With rev-vdW-DF2, we obtain for a 5-layer stack of BN in Ab Ca Ab Ca Ac stacking (site order: bottom to top, uppercase = anion) (remark: not checked against measurements) a mean on-site electrostatic potential of layer 2 with respect to that of layer 1 (layers labeled from the bottom) of -103.0 mV, a mean on-site electrostatic potential of layer 3 with respect to that of layer 2 (layers labeled from the bottom) of 131.9 mV, a mean on-site electrostatic potential of layer 4 with respect to that of layer 3 (layers labeled from the bottom) of -133.9 mV and a mean on-site electrostatic potential of layer 5 with respect to that of layer 4 (layers labeled from the bottom) of -30.8 mV.
With HSE06 on r2SCAN+rVV10 geometries, we obtain for the (11-20)-plane 180° domain wall of wz-Zn$_{0.833}$Ca$_{0.167}$O ((11-20) armchair IDB, one 240-site random-alloy cell) (remark: not checked against measurements) a domain-wall energy of 145 mJ/m² and a mean areal energy barrier for flat-wall motion over one step of 110 mJ/m².
Calculations on the reaction Ru(tmm)(CO)3 → Ru(tmm)(CO)2* + CO (Ru(tmm)(CO)3 = tricarbonyl(trimethylenemethane)ruthenium) at a full inhibitor layer of bis(dimethylamino)dimethylsilane (bound by SiMe2(NMe2)2 + H* → SiC4H12N* + C2H7N; 2.0 per nm²), less one molecule per cell, on β-Si3N4(0001) with 6.0 OH and 6.0 NH per nm² (1.50 nm² cell, gas at 10 Pa) with transition-state theory on ωB97M-V//r2SCAN+rVV10 (remark: not checked against measurements; the reference layer relaxed to a lower form; the slab has a lower form; with estimated vibrations) yield a log10(r$_{net}$ / s⁻¹) per site at 150 °C, competing reactions neglected of -10.2, a log10(r$_{net}$ / s⁻¹) per site at 250 °C, competing reactions neglected of -8.2 and a log10(r$_{net}$ / s⁻¹) per site at 350 °C, competing reactions neglected of -6.9.
With scalar-relativistic r2SCAN, we obtain for a single gas-phase pair of neutral Mn and Br atoms (lowest-lying state found, unrestricted orbitals) a 2M_S at R = 0.25 Å of 2, a 2M_S at R = 0.3 Å of 2, a 2M_S at R = 0.35 Å of 2, a 2M_S at R = 0.4 Å of 2, a 2M_S at R = 0.45 Å of 2 and a 2M_S at R = 0.5 Å of 2.
Calculations on an O atom (bonded to 3 In and 1 Ga; 3.30 Å from the defect) at an O vacancy holding one H (charge +1; as H on metal; the missing O was bonded to 1 In, 1 Ga and 2 Zn; nearest metals Zn at 2.0 Å, Zn at 2.0 Å, In at 2.5 Å, Ga at 2.9 Å and Ga at 3.2 Å) in amorphous oxide with a metal composition of In:Ga:Zn = 3:1:2 with HSE06 on r2SCAN geometries (remark: such values missed their lab check; a learned potential made the glass) yield a ¹⁷O quadrupole coupling C_Q (eQV_zz/h) of 3.41 MHz.
With PBEsol + Landauer transport, we obtain for an interlayer of oxygen (15.6 atoms/nm²) sandwiched between two (001) surfaces of B20-type CoSi (bottom-to-top order, close-packed directions parallel) (remark: the same calculation in r2SCAN missed its lab check on sharp joins of pure metals; an idealized interface; sensitive to the cell, as the crystal has few channels; may not be converged; its magnetic state is unsure; a lower structure may exist) an ASR (area-specific resistance) of 108 fΩ m², a mean reflection coefficient for electrons of 89.0 % and an area-normalized Landauer conductance of 0.008222 ×10¹⁵ S/m².
Calculations on Ti substituting for Ni at the Σ3 (111)[1-10] symmetric tilt grain boundary in NiAl with the CsCl structure (substitutional at a Ni site 1.2 Å from the GB plane, one solute per 0.57 nm²) with r²SCAN (remark: not checked against measurements) yield a ΔE$_{seg}$ from a substitutional site in bulk NiAl (negative = attractive) of 0.03 eV.
With r2SCAN + dilute-defect thermodynamics with r2SCAN vibrations, we obtain for Zr$_{i}$ in Zr$_{4}$Al$_{3}$ in P6/mmm (in an interstitial hole (non-split), lowest formation energy among the sites found) (remark: not checked against measurements; uses lower magnetic states in which it wasn't relaxed) a log10 c$_{eq}$ (per lattice site) at 400 °C, stoichiometric composition of -35.4, a log₁₀ of the thermal-equilibrium defect concentration per lattice site at 400 °C for an 0.2 at.% Al excess of -38.9 and a log₁₀ of the thermal-equilibrium defect concentration per lattice site at 400 °C for an 0.2 at.% Zr excess of -31.9.